Simulation summary

## lone Cl adatom on the bare (001) facet of tetragonal W2N (isotypic with β-Mo2N)
transition-state theory on RPBE with rev-vdW-DF2's prefactor results
remark: the same calculation in r2SCAN+rVV10 missed its lab check on barriers; the surface is metastable, as it has a lower form
jump rate per path along the easiest diffusion direction at 25 °C: 2.3e+09 s⁻¹
jump rate per path along the easiest diffusion direction at 100 °C: 1e+10 s⁻¹
jump rate per path along the easiest diffusion direction at 250 °C: 5.8e+10 s⁻¹
jump rate per path along the easiest diffusion direction at 400 °C: 1.5e+11 s⁻¹

## gas-phase reaction CH3I → CH3 + I
optB88-vdW//PBE0-D3(BJ) results
ΔH_298K of reaction: 231.9 kJ mol⁻¹

## gas-phase reaction GeMe3(OMe) → GeMe3 + OMe
ωB97M(2)//PBE0-D3(BJ) results
remark: not checked against measurements
bond dissociation enthalpy at 298 K: 396.7 kJ mol⁻¹

## 3-layer stack of WSi2N4 in AbBcBbA BcCaCcB CbBaBbC stacking, atomic planes listed from the bottom, A/B/C for anions and a/b/c for cations
HSE06 on r2SCAN+rVV10 geometries results
remark: not checked against measurements
electrostatic potential offset of layer 2 relative to layer 1 (averaged over each layer's atoms, layers labelled from the bottom): 132.3 mV
electrostatic potential offset of layer 3 relative to layer 2 (averaged over each layer's atoms, layers labelled from the bottom): -2.1 mV

## isolated V⁰–In⁰ atom pair, state: lowest found, energy reference: free atoms
scalar-relativistic MP2 results
remark: not checked against measurements
V(r = 0.7 Å): 588.1 eV
V(r = 0.8 Å): 354.6 eV
V(r = 0.9 Å): 225.1 eV
V(r = 1 Å): 147.9 eV
V(r = 1.1 Å): 99.12 eV
V(r = 1.2 Å): 67.08 eV

## InPt2Sr2 in C2/c, r2SCAN-optimized geometry with lattice parameters b < c < a
HSE06 + Boltzmann transport with a constant mean free path results
remark: not checked against measurements
orbital magnetoresistance with the field perpendicular to the current (three-axis average, field × mean free path = 100 T nm): 3.2 %
orbital magnetoresistance with the field perpendicular to the current (three-axis average, field × mean free path = 1000 T nm): 66 %
orbital Δρ_∥/ρ_0 averaged over three axes at Bℓ = 100 T·nm: 1.5 %
orbital Δρ_∥/ρ_0 averaged over three axes at Bℓ = 1000 T·nm: 31 %

## a-InZnO (In:Zn = 1:5), Zn atom (bonded to 4 O; 2.92 Å from the defect) at an O vacancy (charge 0; the missing O was bonded to 1 In and 3 Zn; nearest metals Zn at 1.7 Å, Zn at 1.8 Å, Zn at 2.1 Å, In at 2.2 Å and Zn at 2.9 Å)
LAK on r2SCAN geometries results
remark: such values missed their lab check; a learned potential made the glass; it may ionize in a larger cell
⁶⁷Zn quadrupolar coupling constant C_Q: 26.7 MHz

## C2H4 adsorbed on bare rutile-phase SnO2(110), molecular adsorption, coverage 0.78 nm⁻²
r2SCAN+rVV10 results
surface deformation energy: 1.29 eV
E_def(adsorbate): 2.61 eV
adsorbate-slab interaction energy, excluding deformation energies: -5.59 eV
E_ads,nl (nonlocal dispersion part of the adsorption energy): -0.27 eV
change in zero-point energy upon adsorption: 0.14 eV
highest harmonic wavenumber of the adsorbate: 3112 1/cm

## 4-cation-layer unsupported (101) slab of anatase TiO2 (space group I41/amd), unpassivated
HSE06 on r2SCAN+rVV10 geometries results
remark: not checked against measurements; these methods wrongly put other TiO2 phases below rutile
ΔE vs. bulk rutile (P42/mnm): 85.6 meV per cation
parent-crystal energy referenced to the bulk P42/mnm rutile phase: -91.7 meV per cation

## gas-phase reaction [ZnMe(OtBu)]2 → 2 ZnMe(OtBu)
r2SCAN-D4//PBE0-D3(BJ) results
remark: not checked against measurements
dissociation enthalpy at 298 K: 156.8 kJ mol⁻¹

## a-InZnO (In:Zn = 1:1), Zn atom (bonded to 4 O; 3.08 Å from the defect) at interstitial H (charge -1; as H on metal; nearest metals In at 1.8 Å, Zn at 2.3 Å, Zn at 2.7 Å, Zn at 2.9 Å and Zn at 3.0 Å)
HSE06 on r2SCAN geometries results
remark: such values missed their lab check; a learned potential made the glass; usually not the lowest form at this charge; includes a lasting rearrangement of the glass
⁶⁷Zn quadrupolar coupling constant C_Q: -26.3 MHz

## Ge in Fd-3m, shear displacement of 1/6[11-2] across the (111) slip plane, slip between the narrowly spaced planes (glide set), biaxial in-plane strain of −2%
r2SCAN meta-GGA results
remark: not checked against measurements
unstable SFE with out-of-plane relaxation only: 1746 mJ/m²
normalized displacement at the GSFE curve maximum, with atoms relaxed only normal to the fault plane: 0.5
ideal shear strength (atoms relaxed only normal to the slip plane): 24.65 GPa
generalized stacking fault energy (GSFE) at the end of the slip path, relaxed only normal to the fault plane: 59.9 mJ/m²

## CoO (100) surface, no adsorbates, ligand transfer O* + SF4 → O-SF3* + F*, which hands F to a top Co atom (originally bonded to 5 O), 1.42 nm² supercell
r2SCAN+rVV10 results
fluorine-cobalt distance in the transition-state geometry, for the bond that forms: 1.86 Å
sulfur-oxygen distance in the transition-state geometry, for the bond that forms: 1.64 Å
interatomic S-F distance in the activated complex (bond cleaved by the reaction): 2.35 Å
ω_imag at the TS, lower bound on its absolute value: 153 1/cm

## rhombohedral perovskite AlLaO3, Ti interstitial defect, at the chemical-potential limit giving the lowest formation energy, Δμ(Ti) = -0.29 eV (elemental reference)
r2SCAN with HSE06 band edges results
remark: a lower state may be missing; not checked against measurements
formation energy E_f of the defect with charge +3 for a Fermi level at the top of the valence band: -3.51 eV
formation energy E_f of the defect with charge +2 for a Fermi level at the top of the valence band: -0.44 eV
formation energy E_f of the defect with charge +1 for a Fermi level at the top of the valence band: 3.20 eV
formation energy E_f of the defect with charge 0 for a Fermi level at the top of the valence band: 7.97 eV

## NH3* + O* → NH2* + OH* on NiSi(111) (Ni/Si termination)
r2SCAN+rVV10//rev-vdW-DF2 results
remark: the same calculation in rev-vdW-DF2 missed its lab check
energy barrier measured from the isolated adsorbed reactants: 0.67 eV

## a-InGaO (In:Ga = 1:2), O atom (bonded to 1 In and 2 Ga; 3.36 Å from the defect) (the higher in coupling of 2 such) at an O vacancy (charge 0; the missing O was bonded to 1 In and 2 Ga; nearest metals Ga at 1.6 Å, Ga at 1.7 Å, In at 2.2 Å, In at 3.3 Å and Ga at 3.5 Å)
r2SCAN meta-GGA results
remark: such values missed their lab check; a learned potential made the glass
¹⁷O quadrupole coupling C_Q (eQV_zz/h): 4.85 MHz
electric field gradient asymmetry parameter: 0.53